Simulation summary

SrInAl2Sb [P3m1], (11-20) surface plane, film thickness 6.8 Å by GGA-PBE (remark: doubtful) => density of states N(E) averaged over approximately EF ± 0.2 eV 0.477 states/eV per atom
TaNbC2 [R-3m], (11-20) surface plane, film thickness 4.7 Å by DFT-LDA => density of states N(E) averaged over approximately EF ± 0.2 eV 0.619 states/eV per atom
TiSeTe [P3m1] by DFT-LDA => density of states N(E) averaged over approximately EF ± 0.2 eV 0.433 states/eV per atom, Fermi-surface average of vF 3.859 10⁵ m/s
Ti4Al2CN [P-3m1], (11-20) surface plane, film thickness 7.6 Å by GGA-PBE => density of states N(E) averaged over approximately EF ± 0.2 eV 0.749 states/eV per atom